Simulation summary

413 MAX phase AlTi₄N₃ (0001)/tetragonal PtS (110) stack by r²SCAN+rVV10 => shortest distance across 2.44 Å, interface dipole -0.26 eV
cubic SrMg (100)/δ-NbN (100) stack by r²SCAN+rVV10 => work of separation 1.62 J/m², shortest distance across 2.08 Å, contact potential -0.21 eV
monoclinic ZrSe₃ (001)/orthorhombic LaCrO₃ (001) heterojunction by r²SCAN+rVV10 with HSE06 band edges => valence offset (film less substrate) 0.46 eV, conduction offset (film less substrate) -3.00 eV
orthorhombic HfSi (210)/tetragonal CuAl₂ (101) stack by r²SCAN+rVV10 => work of separation 2.28 J/m², shortest distance across 2.37 Å, contact potential -0.48 eV
Au (001)/bixbyite-type In₂O₃ (110) interface by r²SCAN+rVV10 (remark: this method failed a lab check: a work of adhesion's change between two substrates) => work of separation 1.25 J/m², work of adhesion (at most twice the metal's surface energy) 1.25 J/m², contact angle 96 degrees
tetragonal AlInAs₂ (112) [zincblende (110)]/sillenite Bi₁₂GeO₂₀ (110) heterojunction by r²SCAN+rVV10 with HSE06 band edges => valence offset (film less substrate) 2.20 eV
amorphous Sc0.6Ta0.4O1.9 on GaN by r²SCAN with hybrid band edges (remark: a learned potential made the glass; this method failed a lab check: barrier for electrons) => electron barrier 1.569 eV
orthorhombic InGaN₂ (010) [wurtzite (10-10)]/orthorhombic SrGd₂O₄ (101) stack by r²SCAN+rVV10 => work of separation 1.42 J/m², shortest distance across 2.14 Å, interface dipole 1.39 eV
LuSi/Si (111) metal-semiconductor junction, with segregated Ca by DFT (r2SCAN) => interface energy 0.52 J/m²
VSi₂/Si (110) metal-semiconductor junction, with segregated Sb by r²SCAN with HSE06 band edges (remark: this method failed its lab check) => electron barrier 0.35 eV, hole barrier 0.77 eV
rutile IrO₂ (100)/orthorhombic Ir₂Si (010) stack by r²SCAN+rVV10 => work of separation 3.44 J/m², shortest distance across 1.68 Å, contact potential 0.89 eV
crystalline Hf₃TaC₄ on HfSiO₄, with 7 interfacial O atoms per nm² by DFT (r2SCAN) (remark: a learned potential made the glass) => work function of the parted electrode 4.758 eV